Calculated properties

formula & symmetry & system & method & remark & result \\
\hline
cadmium monoxide (CdO) & P4$_{2}$/mnm, #136 & - & PBE & - & computed occupied-unoccupied gap 0.000 eV \\
Pb$_{3}$SnSeTe$_{3}$ & P4/mmm, #123 & point defect $\mathrm{Bi_{Se}}$, 1/4 substitution & PBE & - & computed occupied-unoccupied gap 0.000 eV \\
ordered In$_{0.75}$Ga$_{0.25}$Se & P3m1, #156 & point defect $\mathrm{V_{In}}^{×}$ (site 3 of 3), 32 atoms/cell & LDA & doubtful: the moment doesn't fit the electron count, so bands are partly filled on this k-mesh & computed occupied-unoccupied gap 0.000 eV \\
MoSSe & P-6m2 & neutral S-on-Mo antisite (next to 6 Se), 24-atom cell & PBE+D3(BJ) & doubtful: the moment doesn't fit the electron count, so bands are partly filled on this k-mesh & computed occupied-unoccupied gap 0.000 eV \\
InGaAl2Sb4 & Pm, no. 6 & Hg substitutional on Al (site 1 of 2), site fraction 1/8 & PBEsol & - & computed occupied-unoccupied gap 0.000 eV \\
tsumoite (bismuth monotelluride) & - & point defect $\mathrm{Se_{Te}}$ (site 2 of 3), dopant: Se, 5.56% & PBE+D3 & - & computed occupied-unoccupied gap 0.000 eV \\
Pb$_{4}$SnSe$_{5}$ & R-3m, #166 & - & rVV10 & - & computed occupied-unoccupied gap 0.000 eV \\
NaCoZr$_{2}$F$_{11}$ & C2/m, #12 & - & WC & - & computed occupied-unoccupied gap 0.000 eV \\
BaSrCuO2Br & R3m & La substituting for Ba, 1 in 4 & HSEsol & - & computed occupied-unoccupied gap 0.000 eV \\
graphite (C) & P63/mmc & - & HSE06 & - & computed occupied-unoccupied gap 0.000 eV \\
In$_{2}$Ga$_{5}$As$_{7}$ & P1, #1 & - & revPBE & - & computed occupied-unoccupied gap 0.000 eV \\
InAlPSb & R3m, #160 & point defect $\mathrm{S_{P}}$, dopant: S, 25% & PBE+D4 & - & computed occupied-unoccupied gap 0.000 eV \\
BST 50/50 (BaSrTi$_{2}$O$_{6}$) & Amm2, #38 & point defect $\mathrm{N_{O}}$ (site 4 of 4), dopant: N, 8.33% & HSEsol & - & computed occupied-unoccupied gap 1.632 eV; total spin magnetic moment of the cell 1 μB; maximum atom-resolved spin moment 0.543 μB \\
InGa5As6 & Pmm2 & - & PBE & - & computed occupied-unoccupied gap 0.116 eV \\
gray selenium (Se) & - & point defect $\mathrm{P_{Se}}$, dopant: P, 11.1% & PBE+D3(BJ) & - & computed occupied-unoccupied gap 0.000 eV \\
InGa$_{2}$As$_{3}$ & Cm, #8 & point defect $\mathrm{Te_{As}}$ (next to 4 Ga), +0.8% equibiaxial strain in (10-10) ∥ cubic {211}, replacing 1 in every 12 & PBEsol & - & computed occupied-unoccupied gap 0.000 eV \\
ordered WS$_{0.5}$Se$_{1.5}$ & P-6m2, #187 & point defect $\mathrm{Se_{W}}^{×}$ (site 1 of 3), 36 atoms/cell & PBE+D3(BJ) & - & computed occupied-unoccupied gap 0.000 eV \\
HfZrS$_{2}$Se$_{2}$ & P3m1, #156 & point defect $\mathrm{As_{S}}$ (next to 3 Hf), biaxial ε$_{∥}$ = +1% on (0001), doping level 1/8 & HSE03 & - & computed occupied-unoccupied gap 0.000 eV \\
BiSb$_{3}$Se$_{2}$Te$_{4}$ & Cm, #8 & point defect $\mathrm{I_{Te}}$ (site 1 of 4), 1/12 substitution & r2SCAN+D3(BJ) & - & computed occupied-unoccupied gap 0.000 eV \\
Al4P3As & P-4m2 & neutral As vacancy, under +1.5% of biaxial strain in the (001) plane, 32-atom cell & PBE & - & computed occupied-unoccupied gap 0.000 eV \\
Sn2Si5Ge7 & Cm & - & vdW-DF-cx & - & computed occupied-unoccupied gap 0.000 eV \\
ordered In$_{0.4}$Al$_{0.6}$Sb & Cm, #8 & point defect $\mathrm{Ge_{In}}$ (site 1 of 2), 1/6 substitution & PBE+D3 & - & computed occupied-unoccupied gap 0.000 eV \\
In$_{2}$Ga$_{2}$Se$_{3}$Te & P3m1, #156 & at a (0001) biaxial strain of -3%, indices referred to the ordered structure's axes & PBE+D3(BJ) & - & computed occupied-unoccupied gap 0.000 eV \\
Sn5SiGe6 & P31m & neutral Sn vacancy (site 1 of 2), 36-atom cell & PBE+rVV10L & - & computed occupied-unoccupied gap 0.000 eV \\